[Ge(C2H4NO2)(OH)5]²⁻(aq) (octahedral, singlet, ligand bound by 1 amine N; ligand, in any protonation state: glycinate) was studied in ωB97M-V/SMD//B3LYP-D4 with no outer waters, where its ligand amine N–Ge Wiberg bond order equals 0.35, its lowest Wiberg index between germanium and a hydroxo ligand equals 0.56 and its Ge–OH Wiberg bond order (highest value) equals 0.59.